Calculated properties

BaP (Immm) | GLLB-SC | calculated lowest direct band-gap energy E_dir 1.548 eV
ordered Zr0.25Ti0.75Si (Cm), uniaxial strain ε = -1% along [100] | DFT-PBEsol | calculated E_g 0.00 eV
NbWRuCu (Pmm2) | BEEF-vdW | calculated E_g 0.00 eV
hexagonal MnCoGe (P63/mmc), +2.4% biaxial strain in the (10-10) plane, other dimensions held | DFT (r2SCAN) | total magnetic moment per atom 1.48 μB per atom [measured: unstrained MnCoGe (Ni2In type, P63/mmc): saturation moment per atom 0.9 μB]
Rh3Au (P-6m2), fixed IrRh3 cell | HSE03 | calculated E_g 0.00 eV
AlCdCuS3 (Cm), -1% (001) biaxial strain | hybrid DFT (HSE06) | min. optical phonon freq. at Γ (imag. as negative) 60.48 1/cm
ordered Sn0.6Si0.3Ge0.1 (R3m), under an applied pressure of 6 GPa | DFT (r2SCAN) | min. optical phonon freq. at Γ (imag. as negative) 26.56 1/cm
K2PdH2 (I4/mmm) | DFT-PBEsol (remark: doubtful) | average high-frequency dielectric constant 5.952 | n_∞ (orientational average) 2.440
VTiS3Se (P3m1) | r2SCAN+D3(BJ) | bulk modulus K 41 GPa
B3N2P (C222) | GFN1-xTB (tight binding) | conduction-band effective mass 0.58 m0
V3Ge (P4/mmm) | DFT-PBEsol | calculated E_g 0.00 eV [measured: V3Ge (A15, Pm-3n): band gap 0 eV (a metal, no gap)]
Hg2Cd4STe5 (P3m1), -2% (0001) biaxial strain | Stillinger-Weber (force field) | atomic volume 31.4 Å³/atom
MoWCaSrO8 (I-4) | PET-OMat-S (machine-learned potential) | atomic volume 14.4 Å³/atom
CsSrH2F (P4/mmm), at 0.5 GPa | hybrid DFT (HSE06) | min. optical phonon freq. at Γ (imag. as negative) 44.65 1/cm
AuCu5 (P-62m) | PET-OMat-S (machine-learned potential) | min. optical phonon freq. at Γ (imag. as negative) 86.01 1/cm
Nb3V2N5 (P-6m2) | DFT-PBEsol | ΔE_f -1.28 eV per atom
V3C2N (C2/m) | DFT (r2SCAN) | volumetric mass density 5.994 g/cm3 | mean nearest-neighbor separation 2.040 angstrom | average bond length from V to its 6 closest atoms 2.066 angstrom
FeAs2 (I4/mcm) | DFT (r2SCAN) | min. optical phonon freq. at Γ (imag. as negative) 110.9 1/cm
ZnPt2Ir (P4/mmm) | PET-MAD-S 1.6 (machine-learned potential) | bulk modulus K 228 GPa
GaLiMg2S4 (I-42m) | DFT (LDA) | ΔE_f -1.35 eV per atom
CuAu-ordered Ga0.5Al0.5N, under an applied pressure of 4 GPa | DFT-PBEsol | harmonic mean of the directional hole effective masses 0.535 m0
Cd2SrRb2S4 (C2/m) | r2SCAN+D3(BJ)-ATM | average high-frequency dielectric constant 4.063 | n_∞ (orientational average) 2.016
Zn3HgBe2Te6 (P3m1) | hybrid DFT (HSE06) | calculated lowest direct band-gap energy E_dir 1.529 eV | harmonic mean of the directional hole effective masses 0.322 m0
ordered Ba0.25Sr0.75S (Cmmm) | CAM-B3LYP | calculated E_g 6.21 eV
wurtzite magnesium telluride, -0.75% (0001) biaxial strain | hybrid DFT (HSE06) | calculated lowest direct band-gap energy E_dir 3.322 eV | elastic strain energy 0.793 meV/atom | mean in-plane stress (negative in compression) -0.494 GPa [measured: unstrained MgTe (β, wurtzite, P63mc): band gap 3.49 eV (direct)]
In3Ga2Tl2P7 (R3m) | PET-OMat-S (machine-learned potential) | ΔE_f -0.12 eV per atom
CsH2I (Pmmn), +0.8% (001) biaxial strain | MS2 | atomic volume 32.0 Å³/atom
Nb (Fddd) | TPSS (remark: doubtful: it includes the strain energy of another functional's geometry) | total energy with respect to the body-centered cubic phase 156.4 meV/atom
Zn2HgS3 (R3m) | DFT-PBEsol | ΔE_f -0.57 eV per atom
YGaO2S (P4mm) | SevenNet-0 (machine-learned potential) | min. optical phonon freq. at Γ (imag. as negative) 133.2 1/cm
MgSnSe2 (P63mc) | optB88-vdW | calculated E_g 0.98 eV
Hg4Be2TeSe5 (Cm) | MACE-MPA-0+D3(BJ) (machine-learned potential) | VRH shear modulus G 18.14 GPa | Hill-averaged Young's modulus 49.19 GPa | highest Gamma-point phonon wavenumber of the calculated cell 490.4 1/cm | formation energy referenced to the Cmc21 phases of BeHg2Te3 and BeHg2Se3 11.58 meV/atom | ν (Hill average) 0.356 | longitudinal wave velocity of the polycrystalline aggregate 3.320 km/s